gallium zinc oxide (amorphous, 1 Ga per 2 Zn), O atom (bonded to 1 Ga and 3 Zn; 2.63 Å from the defect) at an O vacancy holding one H (charge -1; as H on metal; the missing O was bonded to 2 Ga and 1 Zn; nearest metals Zn at 1.8 Å, Ga at 1.9 Å, Ga at 2.1 Å, Zn at 2.7 Å and Ga at 3.4 Å)
functional: DFT (r2SCAN)
remark: not checked against measurements; a learned potential made the glass; metals trap two of the electrons, and in HSE06 such forms are almost never as stable as charge +1; without the cell's charged background, about 0.2 eV higher per unit of positive charge; with the core hole its sign may differ
initial-state oxygen 1s core-electron binding energy minus its mean value in the film without defects: 0.24 eV
ΔE_B(O 1s, initial state) with respect to the same site in the defect-free cell: -0.01 eV

a-In2O3, O atom (bonded to 4 In; 3.44 Å from the defect) at interstitial H (charge -1; as a hydroxyl; nearest metals In at 2.6 Å, In at 2.7 Å, In at 2.8 Å, In at 2.8 Å and In at 2.9 Å)
functional: DFT (r2SCAN)
remark: not checked against measurements; a learned potential made the glass; metals trap two of the electrons, and in HSE06 such forms are almost never as stable as charge +1; includes a lasting rearrangement of the glass; without the cell's charged background, about 0.2 eV higher per unit of positive charge; with the core hole its sign may differ
initial-state oxygen 1s core-electron binding energy minus its mean value in the film without defects: -0.19 eV
ΔE_B(O 1s, initial state) with respect to the same site in the defect-free cell: -0.11 eV